Calculated properties

At the r²SCAN level, tetragonal CaMgPd6 in P4/mmm shows an unscreened Drude plasma frequency ħω_p of 4.60 eV, a plasmonic FOM (−Re ε/Im ε) at 633 nm of 0.17, a solar absorptance αs (opaque) of 39 %, a luminous transmittance T_lum for a 10 nm thin film of 28 %, a width of the photon-energy range with hyperbolic dispersion of 0.00 eV and a ⟨ε2^inter⟩ (800–2500 nm) of 36.